DFT results

## a 4-layer stack of InSe in AbbA BccB CaaC AbbA stacking, sites lettered from the bottom, anions in capitals, doped by two symmetric gates, carriers at 300 K, atoms held fixed
rev-vdW-DF2 with spin-orbit coupling results
remark: not checked against measurements; rough if the carriers fill a light pocket
EF − EV at p = 3×10¹³ cm⁻²: 1 meV
EF − EV at p = 1×10¹³ cm⁻²: 39 meV
EF − EV at p = 0.3×10¹³ cm⁻²: 74 meV
Fermi level (CBM set to zero) when doped with 0.3×10¹³ electrons per square centimetre: 73 meV
Fermi level (CBM set to zero) when doped with 1×10¹³ electrons per square centimetre: 154 meV
Fermi level (CBM set to zero) when doped with 3×10¹³ electrons per square centimetre: 407 meV